Computed values

AlZn3Nb12 (space group Pmmm); r²SCAN; σ_abs/V for a small spherical nanoparticle in water at λ = 400–700 nm: 12 μm²/μm³; σ_abs/V for a small spherical nanoparticle in water at λ = 700–1350 nm: 4.1 μm²/μm³
orthorhombic dimolybdenum carbide; r²SCAN; σ_abs/V for a small spherical nanoparticle in water at λ = 400–700 nm: 11 μm²/μm³; σ_abs/V for a small spherical nanoparticle in water at λ = 700–1350 nm: 4.1 μm²/μm³
Ti3N (space group R-3c); r²SCAN; σ_abs/V for a small spherical nanoparticle in water at λ = 400–700 nm: 15 μm²/μm³; σ_abs/V for a small spherical nanoparticle in water at λ = 700–1350 nm: 4.5 μm²/μm³
Ti3V2P3 (space group P63/mcm); r²SCAN; σ_abs/V for a small spherical nanoparticle in water at λ = 400–700 nm: 16 μm²/μm³; σ_abs/V for a small spherical nanoparticle in water at λ = 700–1350 nm: 4.8 μm²/μm³
Ga6Pt4Y (space group P-6m2); r²SCAN; σ_abs/V for a small spherical nanoparticle in water at λ = 400–700 nm: 19 μm²/μm³; σ_abs/V for a small spherical nanoparticle in water at λ = 700–1350 nm: 3.8 μm²/μm³
Sc2AsSe (space group P4/mmm); r²SCAN; σ_abs/V for a small spherical nanoparticle in water at λ = 400–700 nm: 13 μm²/μm³; σ_abs/V for a small spherical nanoparticle in water at λ = 700–1350 nm: 17 μm²/μm³
ZrNiBN (space group P4/nmm); r²SCAN; σ_abs/V for a small spherical nanoparticle in water at λ = 400–700 nm: 18 μm²/μm³; σ_abs/V for a small spherical nanoparticle in water at λ = 700–1350 nm: 6.6 μm²/μm³
SrBiO3 (space group R-3); r²SCAN; σ_abs/V for a small spherical nanoparticle in water at λ = 400–700 nm: 4.2 μm²/μm³; σ_abs/V for a small spherical nanoparticle in water at λ = 700–1350 nm: 6.0 μm²/μm³
In2Zr9Hf (space group P4/mmm); r²SCAN; σ_abs/V for a small spherical nanoparticle in water at λ = 400–700 nm: 15 μm²/μm³; σ_abs/V for a small spherical nanoparticle in water at λ = 700–1350 nm: 4.1 μm²/μm³
Pd9Zr5P7 (space group Amm2); r²SCAN; σ_abs/V for a small spherical nanoparticle in water at λ = 400–700 nm: 14 μm²/μm³; σ_abs/V for a small spherical nanoparticle in water at λ = 700–1350 nm: 4.5 μm²/μm³
Ir5Rh4V4 (space group I4/m); r²SCAN; σ_abs/V for a small spherical nanoparticle in water at λ = 400–700 nm: 6.8 μm²/μm³; σ_abs/V for a small spherical nanoparticle in water at λ = 700–1350 nm: 2.4 μm²/μm³
Pd9Sr2Ba (space group R-3m); r²SCAN; σ_abs/V for a small spherical nanoparticle in water at λ = 400–700 nm: 18 μm²/μm³; σ_abs/V for a small spherical nanoparticle in water at λ = 700–1350 nm: 5.9 μm²/μm³
AlLa2 (space group Pnma); r²SCAN; σ_abs/V for a small spherical nanoparticle in water at λ = 400–700 nm: 14 μm²/μm³; σ_abs/V for a small spherical nanoparticle in water at λ = 700–1350 nm: 4.0 μm²/μm³
MgRhPt3 (space group Cmcm); r²SCAN; σ_abs/V for a small spherical nanoparticle in water at λ = 400–700 nm: 11 μm²/μm³; σ_abs/V for a small spherical nanoparticle in water at λ = 700–1350 nm: 3.1 μm²/μm³
InAgNi (space group Cmcm); r²SCAN; σ_abs/V for a small spherical nanoparticle in water at λ = 400–700 nm: 18 μm²/μm³; σ_abs/V for a small spherical nanoparticle in water at λ = 700–1350 nm: 7.7 μm²/μm³
Fe5Co3 (space group Immm); r²SCAN; σ_abs/V for a small spherical nanoparticle in water at λ = 400–700 nm: 14 μm²/μm³; σ_abs/V for a small spherical nanoparticle in water at λ = 700–1350 nm: 6.0 μm²/μm³
RhZr2Si (space group Pmc2_1); r²SCAN; σ_abs/V for a small spherical nanoparticle in water at λ = 400–700 nm: 14 μm²/μm³; σ_abs/V for a small spherical nanoparticle in water at λ = 700–1350 nm: 4.0 μm²/μm³
Ag2NiMg6 (space group P-62m); r²SCAN; σ_abs/V for a small spherical nanoparticle in water at λ = 400–700 nm: 11 μm²/μm³; σ_abs/V for a small spherical nanoparticle in water at λ = 700–1350 nm: 3.0 μm²/μm³
Ir3HfSc2Ge3 (space group Amm2); r²SCAN; σ_abs/V for a small spherical nanoparticle in water at λ = 400–700 nm: 13 μm²/μm³; σ_abs/V for a small spherical nanoparticle in water at λ = 700–1350 nm: 5.2 μm²/μm³
Ta3YC4 (space group Cmmm); r²SCAN; σ_abs/V for a small spherical nanoparticle in water at λ = 400–700 nm: 15 μm²/μm³; σ_abs/V for a small spherical nanoparticle in water at λ = 700–1350 nm: 11 μm²/μm³
ZnCo3Sc2 (space group R-3m); r²SCAN; σ_abs/V for a small spherical nanoparticle in water at λ = 400–700 nm: 15 μm²/μm³; σ_abs/V for a small spherical nanoparticle in water at λ = 700–1350 nm: 5.1 μm²/μm³
SnTi2ScN (space group P4/mmm); r²SCAN; σ_abs/V for a small spherical nanoparticle in water at λ = 400–700 nm: 16 μm²/μm³; σ_abs/V for a small spherical nanoparticle in water at λ = 700–1350 nm: 5.9 μm²/μm³
Sn3Au4MgBa2 (space group P-4m2); r²SCAN; σ_abs/V for a small spherical nanoparticle in water at λ = 400–700 nm: 20 μm²/μm³; σ_abs/V for a small spherical nanoparticle in water at λ = 700–1350 nm: 7.0 μm²/μm³
SnNbS2 (space group P63/mmc); r²SCAN; σ_abs/V for a small spherical nanoparticle in water at λ = 400–700 nm: 16 μm²/μm³; σ_abs/V for a small spherical nanoparticle in water at λ = 700–1350 nm: 6.7 μm²/μm³